Calculated properties

Cr6PGe5 (R32) by SevenNet-l3i5 (machine-learned potential) (remark: doubtful: it relaxed to a cell whose proportions differ from the given one's by over 8%) -> K_0 72 GPa
La2RuVO6 (P4/mmm, #123), at 7.5 GPa by PBE -> a-axis length 3.938 Å, length of lattice vector c 7.626 Å, density 7.382 g cm⁻³, average distance from each atom to its closest neighbor 2.083 Å, shortest bond length from La to its first coordination sphere 2.714 Å, longest La–neighbour distance in the first coordination sphere 2.786 Å